1. CsRb3Cr2O8 (P-3m1): r2SCAN shifted to the HSE06 gap onset of direct absorption at 1 per μm 4.63 eV, calculated onset above band gap 0.09 eV, onset of direct absorption at 10 per μm 4.66 eV, direct absorption at 589 nm 0.00 per μm, efficiency of an ideal solar cell 0.5 μm thick by direct absorption 0.0 %
2. I6 K2 O18 Ti1 (No. 148): r2SCAN bulk over shear modulus 1.26, longitudinal sound speed 3.55 km/s, transverse sound speed 2.20 km/s, mean sound speed 2.43 km/s, Debye temperature 290 K, minimum lattice thermal conductivity 0.71 W/(m K)
3. Ba1 F6 Tl1 V1 (No. 156): r2SCAN+U electron mass (in the ab plane) 48 m_e, electron mass (along c) 25 m_e
4. Al1 Bi1 O8 P2 (No. 12): r2SCAN shifted to the HSE06 gap + spin-orbit coupling refractive index at 589 nm (along b) 1.85, refractive index at 589 nm (nearly perpendicular to the bc plane) 1.88, refractive index at 589 nm (at 8° from c) 1.93
5. Al1 Sb3 Zr2 (No. 115): r2SCAN quadrupole coupling size (Al) 12.6 MHz, highest NQR line (Al) 3.79 MHz
6. Bi2 Rh3 Sn1 (No. 63), tin-119 Mössbauer spectra: r2SCAN isomer shift against CaSnO3 or SnO2 (Sn) 1.79 mm/s, quadrupole splitting (Sn) -0.57 mm/s, field gradient Vzz (Sn) 6.81 ×10²¹ V/m², field gradient's asymmetry (Sn) 0.07
7. Zr12PdZn3 (P4/mmm): r2SCAN resistivity times mean free path along worst axis 26.2 ×10⁻¹⁶ Ω m²
8. Ba4 Hf1 O12 Ti3 (No. 107): r2SCAN + spin-orbit coupling valence spin splitting 0.00 meV, conduction spin splitting 0.00 meV